DFT results

We ran r²SCAN on Pt$_5$Sb$_2$ (C2/c) and found that its n(Pt 5d) per atom summed over filled states is 9.0, its mean energy of the filled platinum 5d states measured from the Fermi level is -3.39 eV, its n(Sb 5s) per atom summed over filled states is 1.6, its mean energy of the filled antimony 5s states measured from the Fermi level is -10.19 eV, its n(Sb 5p) per atom summed over filled states is 3.1 and its mean energy of the filled antimony 5p states measured from the Fermi level is -4.58 eV.
When PdYSi$_2$ (Pnma) is calculated with r²SCAN, the n(Y 4d) per atom summed over filled states is 2.2, the mean energy of the filled yttrium 4d states measured from the Fermi level is -2.80 eV, the n(Pd 4d) per atom summed over filled states is 9.3, the mean energy of the filled palladium 4d states measured from the Fermi level is -4.14 eV, the n(Si 3p) per atom summed over filled states is 2.9 and the mean energy of the filled silicon 3p states measured from the Fermi level is -3.91 eV.
We ran r²SCAN+U on Cs2TlFeF6 (Fm-3m) and found that its n(Fe 3d) per atom summed over filled states is 5.5, its iron 3d band centre (filled states only, valence band top at zero) is -5.89 eV, its n(F 2p) per atom summed over filled states is 5.7 and its fluorine 2p band centre (filled states only, valence band top at zero) is -2.93 eV.
When MgZn$_2$Br$_6$·6H$_2$O (Immm) is calculated with r²SCAN+rVV10, the n(Br 4p) per atom summed over filled states is 5.6 and the bromine 4p band centre (filled states only, valence band top at zero) is -1.03 eV.
When C$_{12}$H$_5$CrF$_{10}$O$_2$P (P$\bar{1}$) is calculated with r²SCAN+rVV10, the n(P 3p) per atom summed over filled states is 2.7, the phosphorus 3p band centre (filled states only, valence band top at zero) is -4.89 eV, the n(O 2p) per atom summed over filled states is 4.5, the oxygen 2p band centre (filled states only, valence band top at zero) is -5.97 eV, the n(F 2p) per atom summed over filled states is 5.0 and the fluorine 2p band centre (filled states only, valence band top at zero) is -7.08 eV.
We ran r²SCAN on Rh$_6$GeB$_3$ (P2$_1$/m) and found that its n(B 2p) per atom summed over filled states is 2.3 and its mean energy of the filled boron 2p states measured from the Fermi level is -4.51 eV.
When AuPt$_3$Hf$_2$ (P4mm) is calculated with r²SCAN, the n(Hf 5d) per atom summed over filled states is 2.9, the mean energy of the filled hafnium 5d states measured from the Fermi level is -3.08 eV, the n(Pt 5d) per atom summed over filled states is 9.0, the mean energy of the filled platinum 5d states measured from the Fermi level is -3.21 eV, the n(Au 5d) per atom summed over filled states is 9.5 and the mean energy of the filled gold 5d states measured from the Fermi level is -5.01 eV.
When KAg2SbBr8 (P-1) is calculated with r²SCAN+rVV10, the n(K 3p) per atom summed over filled states is 6.0, the mean energy of the filled potassium 3p states measured from the Fermi level is -13.16 eV, the n(Ag 4d) per atom summed over filled states is 9.8, the mean energy of the filled silver 4d states measured from the Fermi level is -3.22 eV, the n(Sb 5s) per atom summed over filled states is 1.7 and the mean energy of the filled antimony 5s states measured from the Fermi level is -9.22 eV.
When Al$_3$Zr$_2$ (Fdd2) is calculated with r²SCAN, the n(Zr 4d) per atom summed over filled states is 3.2, the mean energy of the filled zirconium 4d states measured from the Fermi level is -1.48 eV, the n(Al 3p) per atom summed over filled states is 2.2 and the mean energy of the filled aluminum 3p states measured from the Fermi level is -2.78 eV.
When Al$_{12}$NiLa$_4$ (Im$\bar{3}$m) is calculated with r²SCAN, the n(La 5d) per atom summed over filled states is 2.8, the mean energy of the filled lanthanum 5d states measured from the Fermi level is -2.37 eV, the n(La 4f) per atom summed over filled states is 0.1, the mean energy of the filled lanthanum 4f states measured from the Fermi level is -1.44 eV, the n(Ni 3d) per atom summed over filled states is 8.9 and the mean energy of the filled nickel 3d states measured from the Fermi level is -2.18 eV.
When CsLiMnI4 (P21/m) is calculated with r²SCAN+U+rVV10, the n(Cs 5p) per atom summed over filled states is 6.0, the cesium 5p band centre (filled states only, valence band top at zero) is -7.76 eV, the n(Mn 3d) per atom summed over filled states is 5.3, the manganese 3d band centre (filled states only, valence band top at zero) is -3.78 eV, the n(I 5p) per atom summed over filled states is 5.6 and the iodine 5p band centre (filled states only, valence band top at zero) is -1.57 eV.
We ran r²SCAN on Eu$_2$SiO$_7$C (P$\bar{1}$) and found that its n(Eu 5d) per atom summed over filled states is 1.1, its europium 5d band centre (filled states only, valence band top at zero) is -3.43 eV, its n(Eu 4f) per atom summed over filled states is 6.2, its europium 4f band centre (filled states only, valence band top at zero) is -1.07 eV, its n(Si 3p) per atom summed over filled states is 0.9 and its silicon 3p band centre (filled states only, valence band top at zero) is -4.08 eV.
When BaTaTeO6 (P-31c) is calculated with r²SCAN, the n(Ba 5p) per atom summed over filled states is 5.9, the mean energy of the filled barium 5p states measured from the Fermi level is -12.94 eV, the n(Ta 5d) per atom summed over filled states is 2.3, the mean energy of the filled tantalum 5d states measured from the Fermi level is -5.92 eV, the n(Te 5s) per atom summed over filled states is 1.2 and the mean energy of the filled tellurium 5s states measured from the Fermi level is -9.68 eV.
When NpK$_3$F$_6$ (P2$_1$/c) is calculated with r²SCAN+U, the n(K 3p) per atom summed over filled states is 6.0, the potassium 3p band centre (filled states only, valence band top at zero) is -14.36 eV, the n(Np 6d) per atom summed over filled states is 0.9, the neptunium 6d band centre (filled states only, valence band top at zero) is -6.17 eV, the n(Np 5f) per atom summed over filled states is 4.2 and the neptunium 5f band centre (filled states only, valence band top at zero) is -0.25 eV.
When Pt$_3$BaGe$_2$ (C2/m) is calculated with r²SCAN, the n(Ba 5p) per atom summed over filled states is 6.0, the mean energy of the filled barium 5p states measured from the Fermi level is -13.63 eV, the n(Pt 5d) per atom summed over filled states is 9.1, the mean energy of the filled platinum 5d states measured from the Fermi level is -3.55 eV, the n(Ge 4s) per atom summed over filled states is 1.5 and the mean energy of the filled germanium 4s states measured from the Fermi level is -9.34 eV.
When AuBa$_5$P (P2$_1$/m) is calculated with r²SCAN+rVV10, the n(Ba 5p) per atom summed over filled states is 6.0, the mean energy of the filled barium 5p states measured from the Fermi level is -14.38 eV, the n(Au 5d) per atom summed over filled states is 9.8, the mean energy of the filled gold 5d states measured from the Fermi level is -4.58 eV, the n(P 3p) per atom summed over filled states is 5.0 and the mean energy of the filled phosphorus 3p states measured from the Fermi level is -1.94 eV.
When InBaRb$_2$Sb$_2$ (Pmc2$_1$) is calculated with r²SCAN+rVV10, the n(Rb 4p) per atom summed over filled states is 6.0, the mean energy of the filled rubidium 4p states measured from the Fermi level is -12.97 eV, the n(Ba 5p) per atom summed over filled states is 6.0, the mean energy of the filled barium 5p states measured from the Fermi level is -13.99 eV, the n(In 5s) per atom summed over filled states is 1.4 and the mean energy of the filled indium 5s states measured from the Fermi level is -5.51 eV.
When GaY$_3$S (Cmcm) is calculated with r²SCAN+rVV10, the n(S 3p) per atom summed over filled states is 4.5 and the mean energy of the filled sulfur 3p states measured from the Fermi level is -5.14 eV.
When C10H6Cl3NO2S (P-1) is calculated with r²SCAN+rVV10, the n(N 2p) per atom summed over filled states is 3.4, the nitrogen 2p band centre (filled states only, valence band top at zero) is -4.55 eV, the n(S 3p) per atom summed over filled states is 3.4, the sulfur 3p band centre (filled states only, valence band top at zero) is -4.56 eV, the n(Cl 3p) per atom summed over filled states is 5.0 and the chlorine 3p band centre (filled states only, valence band top at zero) is -4.09 eV.
We ran r²SCAN on RuTl$_6$O$_6$ (R$\bar{3}$) and found that its n(Tl 6s) per atom summed over filled states is 1.6, its mean energy of the filled thallium 6s states measured from the Fermi level is -4.36 eV, its n(Tl 6p) per atom summed over filled states is 0.8, its mean energy of the filled thallium 6p states measured from the Fermi level is -3.82 eV, its n(Ru 4d) per atom summed over filled states is 5.6 and its mean energy of the filled ruthenium 4d states measured from the Fermi level is -4.37 eV.
When C$_7$H$_9$Cl$_4$Hg$_2$NO (P$\bar{1}$) is calculated with r²SCAN+rVV10, the n(N 2p) per atom summed over filled states is 3.6, the nitrogen 2p band centre (filled states only, valence band top at zero) is -4.81 eV, the n(H 1s) per atom summed over filled states is 0.7, the hydrogen 1s band centre (filled states only, valence band top at zero) is -5.18 eV, the n(Hg 5d) per atom summed over filled states is 9.9 and the mercury 5d band centre (filled states only, valence band top at zero) is -5.18 eV.
We ran r²SCAN on BaNi3S3 (P63/m) and found that its n(Ba 5p) per atom summed over filled states is 6.0, its mean energy of the filled barium 5p states measured from the Fermi level is -13.45 eV, its n(Ni 3d) per atom summed over filled states is 8.8, its mean energy of the filled nickel 3d states measured from the Fermi level is -2.06 eV, its n(S 3p) per atom summed over filled states is 5.0 and its mean energy of the filled sulfur 3p states measured from the Fermi level is -4.33 eV.
When C$_8$H$_8$HoNO$_9$ (P$\bar{1}$) is calculated with r²SCAN+rVV10, the n(N 2p) per atom summed over filled states is 3.4, the nitrogen 2p band centre (filled states only, valence band top at zero) is -6.91 eV, the n(H 1s) per atom summed over filled states is 0.5, the hydrogen 1s band centre (filled states only, valence band top at zero) is -6.89 eV, the n(Ho 5d) per atom summed over filled states is 1.2 and the holmium 5d band centre (filled states only, valence band top at zero) is -4.48 eV.
We ran r²SCAN+rVV10 on C$_3$H$_9$HgI$_3$S (P2$_1$/c) and found that its n(I 5p) per atom summed over filled states is 5.5 and its iodine 5p band centre (filled states only, valence band top at zero) is -0.84 eV.